Simulation summary

[r²SCAN+rVV10] trigonal In₃Sb₂ (P-3m1): 450 nm reflectance = 68 %, 550 nm reflectance = 67 %, 633 nm reflectance = 67 %, 650 nm reflectance = 68 %
[r²SCAN+U+rVV10] monoclinic KCuMnBr₅ (C2/c): first-neighbor distance r(Cu–Br) = 2.39 Å, first-neighbor distance r(Mn–Br) = 2.58 Å, first-neighbor distance r(K–Br) = 3.23 Å
[DFT (r2SCAN)] CaCu3Ga5 (Cmcm): 450 nm reflectance = 65 %, 550 nm reflectance = 65 %, 633 nm reflectance = 66 %, 650 nm reflectance = 66 %
[DFT (r2SCAN)] trigonal Cs₃Tm(PO₄)₂ (P-3m1): me* (∥ ab) = 0.50 m₀, me* along c = 0.54 m₀
[DFT (r2SCAN)] LaRhIrGa2 (I-4m2): worst-axis resistivity scaling figure of merit ρ0 × λ = 23.7 ×10⁻¹⁶ Ω m²
[DFT (r2SCAN)] InTa(PO4)2 (C2/m): r²SCAN energy gap without spin-orbit interaction = 2.87 eV
[r²SCAN+rVV10] triclinic NbPCl₁₀ (P-1): volume per atom = 26 Å³/atom
[DFT (r2SCAN)] orthorhombic CuScSnSe₂S (Cmcm): Vzz at the Cu nucleus = 0.36 ×10²¹ V/m², Cu quadrupolar asymmetry parameter ηQ = 0.72, magnitude of CQ(Cu) = 1.90 MHz, highest-frequency Cu NQR line = 1.03 MHz, Vzz at the Sc nucleus = -0.99 ×10²¹ V/m², Sc quadrupolar asymmetry parameter ηQ = 0.51
[r²SCAN+U] trigonal RbU(PO₄)₂ (P-3m1): net magnetization = 0.1 μB/atom
[r²SCAN+rVV10] trigonal BaCaMgBr₆ (P-31c): E_form = -2.1 eV atom⁻¹
[hybrid DFT (HSE06)] monoclinic CsVF₄ (P2/c): calculated Eg (direct) = 3.63 eV
[r²SCAN+rVV10] tetragonal In₁₅Bi₄Sb (P4/mmm): average Bader volume per In atom = 25.9 Å3, average Bader volume per Bi atom = 32.1 Å3, average Bader volume per Sb atom = 31.5 Å3
[DFT (r2SCAN)] rhombohedral CsClF₆ (R-3m): stiffness coefficient c11 = 22.1 GPa, stiffness coefficient c12 = 7.5 GPa, stiffness coefficient c13 = 9.6 GPa, stiffness coefficient c33 = 21.0 GPa, stiffness coefficient c44 = 6.6 GPa, stiffness coefficient c14 = -4.1 GPa
[DFT (r2SCAN)] orthorhombic ZrVCr (Imma): average QTAIM charge of Zr = 1.09 e, average QTAIM charge of V = -0.24 e, average QTAIM charge of Cr = -0.85 e
[DFT (r2SCAN)] tetragonal Ba₂RhCu₃Sb₄ (P-4m2): E_form = -0.6 eV atom⁻¹
[DFT (r2SCAN)] tetragonal Mn₂PtCu (I-4m2): E_form = -0.5 eV atom⁻¹
[DFT (r2SCAN)] orthorhombic Ag₃Au₂ (Immm): volume per atom = 17 Å³/atom
[DFT (r2SCAN)] orthorhombic CaBi₂O₄ (Imma): average Bader volume per Ca atom = 11.9 Å3, average Bader volume per Bi atom = 20.5 Å3, average Bader volume per O atom = 16.4 Å3
[DFT (r2SCAN)] monoclinic Pd₃PtZn (C2/c): Fermi-level DOS including spin-orbit effects = 0.98 per eV per atom
[DFT (r2SCAN)] CoNiPt6 (P4/mmm): DOS at EF = 1.16 per eV per atom
[DFT (r2SCAN)] tetragonal Sc₂AgIn (P4/mmm): Sc 3d projected DOS at the Fermi level (states/eV per Sc atom) = 1.08, Ag 4d projected DOS at the Fermi level (states/eV per Ag atom) = 0.079, In 5s projected DOS at the Fermi level (states/eV per In atom) = 0.021, In 5p projected DOS at the Fermi level (states/eV per In atom) = 0.26
[DFT (r2SCAN)] ThCr2Si2-type LaIr₂Si₂: worst-axis resistivity scaling figure of merit ρ0 × λ = 27.1 ×10⁻¹⁶ Ω m²
[DFT (r2SCAN)] tetragonal Li₂Ti₂Ir₂GaSi (P-4m2): Si quadrupolar asymmetry parameter ηQ = 0.00
[DFT (r2SCAN)] rhombohedral Ca₄Y₃ScSe₈ (R-3m): Vzz at the Y nucleus = 0.28 ×10²¹ V/m², Y quadrupolar asymmetry parameter ηQ = 0.57, Vzz at the Sc nucleus = -0.31 ×10²¹ V/m², Sc quadrupolar asymmetry parameter ηQ = 0.00, magnitude of CQ(Sc) = 1.67 MHz, highest-frequency Sc NQR line = 0.357 MHz
[DFT (r2SCAN)] orthorhombic Co₅Al (Cmmm): worst-axis resistivity scaling figure of merit ρ0 × λ = 12.1 ×10⁻¹⁶ Ω m², spin polarisation of the current = 56 %
[r²SCAN+U shifted to the HSE06 gap] orthorhombic Ca₄Mn₂O₇ (Cmce): optical absorption edge at 1 μm⁻¹ (direct transitions only) = 3.79 eV, calculated onset–gap separation (E_onset − E_gap) = 0.08 eV, optical absorption edge at 10 μm⁻¹ (direct transitions only) = 4.28 eV, absorption coefficient at 589 nm from direct transitions = 0.00 per μm, photovoltaic efficiency limit of a 0.5 μm film from direct optical transitions = 0.3 %
[r²SCAN+rVV10] monoclinic RbLiSnSe₃ (P2₁/m): calculated Eg (direct) = 1.08 eV, calculated band-gap energy (incl. SOC) = 1.05 eV
[DFT (r2SCAN)] W2Ni5Ir2 (P-1): number of electrons in occupied 5d states per W atom = 5.0, occupied W 5d band center relative to the Fermi level = -3.54 eV, number of electrons in occupied 3d states per Ni atom = 8.8, occupied Ni 3d band center relative to the Fermi level = -2.06 eV, number of electrons in occupied 5d states per Ir atom = 7.9, occupied Ir 5d band center relative to the Fermi level = -3.86 eV
[DFT (r2SCAN)] tetragonal HfCo₄As₂ (P4₂/mnm): size of the spin moment per cobalt atom with spin-orbit interaction included = 1.52 μ_B
[DFT (r2SCAN)] PuNi2Si2 (I4/mmm): Fermi-level DOS including spin-orbit effects = 1.09 per eV per atom
[DFT (r2SCAN)] tetragonal Ca₂PdCu₃Ga₄ (P-4m2): ratio of absorption cross-section to particle volume for a small sphere suspended in water at wavelengths of 400 to 700 nm = 28 μm²/μm³, ratio of absorption cross-section to particle volume for a small sphere suspended in water at wavelengths of 700 to 1350 nm = 3.4 μm²/μm³
[DFT (r2SCAN)] monoclinic Na₃AlF₆: me* = 0.57 m₀